r²SCAN with semicore states gives an O atom (bonded to 2 In and 1 Zn at 1.89 to 2.14 Å) in amorphous InGaZnO<sub>4</sub> generated with a cooling rate of 3 K/ps (pristine structure from quench run 4) (remark: such values missed their lab check; a learned potential made the glass) a C_Q(¹⁷O) of 5.44 MHz. r2SCAN predicts that an O atom (bonded to 3 In and 1 Zn; 3.16 Å from the defect) at interstitial H (charge -1; as a hydroxyl; nearest metals In at 2.6 Å, In at 2.7 Å, Zn at 2.8 Å, Ga at 2.8 Å and Zn at 3.2 Å) in amorphous In-Ga-Zn oxide (In:Ga:Zn = 2:1:1) (remark: such values missed their lab check; a learned potential made the glass; it may ionize in a larger cell; metals trap two of the electrons, and in HSE06 such forms are almost never as stable as charge +1) has a C_Q(¹⁷O) of -1.24 MHz and a η (EFG) of 0.65. HSE06 on r²SCAN geometries gives an O atom (bonded to 2 Ga and 1 Zn; 3.89 Å from the defect) at interstitial H (charge -1; as H on metal; nearest metals Zn at 1.7 Å, In at 1.8 Å, In at 2.7 Å, Zn at 3.3 Å and In at 3.4 Å) in amorphous In-Ga-Zn oxide (In:Ga:Zn = 1:3:6) (remark: such values missed their lab check; a learned potential made the glass; usually not the lowest form at this charge) a C_Q(¹⁷O) of 5.40 MHz. HSE06 on r²SCAN geometries gives an O atom (bonded to 4 In; 2.34 Å from the defect) at interstitial H (charge -1; as a hydroxyl; nearest metals In at 2.5 Å, In at 2.5 Å, In at 2.6 Å, In at 2.8 Å and In at 2.8 Å) in a-In<sub>2</sub>O<sub>3</sub> (remark: such values missed their lab check; a learned potential made the glass; it may ionize in a larger cell; metals trap two of the electrons, and in HSE06 such forms are almost never as stable as charge +1; includes a lasting rearrangement of the glass) a C_Q(¹⁷O) of 4.08 MHz. HSE06 on r²SCAN geometries gives an O atom (neighbours Ga at 1.84 Å (which has 4 O), Zn at 1.90 Å (3 O), Zn at 2.13 Å (4 O), In at 2.37 Å (6 O); 3.01 Å from the defect) at an O vacancy (charge +2; the missing O was bonded to 1 In, 1 Ga and 1 Zn; nearest metals Zn at 2.4 Å, In at 2.9 Å, Ga at 3.2 Å, Ga at 3.3 Å and Ga at 3.4 Å) in amorphous 1:3:2 indium-gallium-zinc oxide (remark: such values missed their lab check; a learned potential made the glass) a C_Q(¹⁷O) of -4.01 MHz and a η (EFG) of 0.67. r2SCAN gives an O atom (bonded to 1 In and 2 Ga; 3.73 Å from the defect) at interstitial H (charge +1; as a hydroxyl; nearest metals Ga at 2.3 Å, Ga at 2.6 Å, Ga at 2.6 Å, Ga at 2.7 Å and Ga at 2.9 Å) in amorphous In-Ga oxide (In:Ga = 1:5) (remark: such values missed their lab check; a learned potential made the glass) a C_Q(¹⁷O) of 4.68 MHz and a η (EFG) of 0.51. LAK on r²SCAN geometries predicts that an O atom (bonded to 2 In and 1 Ga; to 3 In without the defect; 3.32 Å from the defect) at interstitial H (charge -1; as a hydroxyl; nearest metals Ga at 2.3 Å, In at 2.5 Å, In at 2.5 Å, In at 2.8 Å and Ga at 2.9 Å) in amorphous 3:1:1 indium-gallium-zinc oxide (remark: such values missed their lab check; a learned potential made the glass; it may ionize in a larger cell; metals trap two of the electrons, and in HSE06 such forms are almost never as stable as charge +1; includes a lasting rearrangement of the glass; the sign means little, as η is near 1) has a C_Q(¹⁷O) of 1.42 MHz. r2SCAN gives an O atom (bonded to 4 In at 2.10 to 2.43 Å) in amorphous In-Ga-Zn oxide (In:Ga:Zn = 10:1:1) (defect-free, quenched sample 3) (remark: such values missed their lab check; a learned potential made the glass; the sign means little, as η is near 1) a C_Q(¹⁷O) of -2.64 MHz and a η (EFG) of 0.95. HSE06 on r²SCAN geometries gives an O atom (bonded to 2 In and 2 Zn; 3.70 Å from the defect) at an O vacancy (charge +2; the missing O was bonded to 1 In and 3 Zn; nearest metals In at 2.3 Å, Zn at 2.4 Å, Zn at 2.5 Å, Zn at 2.7 Å and Zn at 3.3 Å) in amorphous In-Zn oxide (In:Zn = 1:2) (remark: such values missed their lab check; a learned potential made the glass) a C_Q(¹⁷O) of 2.75 MHz. HSE06 on r²SCAN geometries gives an O atom (bonded to 1 In and 2 Ga at 1.81 to 2.19 Å) in amorphous In-Ga-O with In:Ga = 3:1 (pristine structure from quench run 2) (remark: such values missed their lab check; a learned potential made the glass) a C_Q(¹⁷O) of 5.61 MHz. HSE06 on r²SCAN geometries predicts that an O atom (bonded to 4 In; 2.94 Å from the defect) at interstitial H (charge +1; as a hydroxyl; nearest metals In at 2.6 Å, Ga at 2.6 Å, In at 2.7 Å, Ga at 2.7 Å and Ga at 3.0 Å) in amorphous 2:2:1 indium-gallium-zinc oxide (remark: such values missed their lab check; a learned potential made the glass) has a C_Q(¹⁷O) of 3.29 MHz. LAK on r²SCAN geometries predicts that an O atom (bonded to 2 In and 2 Ga; to 2 In and 1 Ga without the defect; 3.65 Å from the defect) at an O vacancy (charge +2; the missing O was bonded to 1 In and 2 Ga; nearest metals Ga at 2.3 Å, Ga at 2.4 Å, In at 2.4 Å, Ga at 3.1 Å and Ga at 3.1 Å) in amorphous In-Ga-O with In:Ga = 2:1 (remark: such values missed their lab check; a learned potential made the glass; the structure isn't a minimum in HSE06; includes a lasting rearrangement of the glass) has a C_Q(¹⁷O) of 3.44 MHz.